Simulation summary

Formula & Space group & Case & Theory & Result \\
\hline
HfZrGe2Se8 & C222 & at 1 GPa & DFT (PBEsol) & distance from Zr to its farthest first-shell neighbor 2.630 Å; change in cell volume -1.877 % \\
Li2Be2CTe & P4mm & - & PBE+D3(BJ) & DOS within ~0.2 eV of EF 0.165 states/eV per atom \\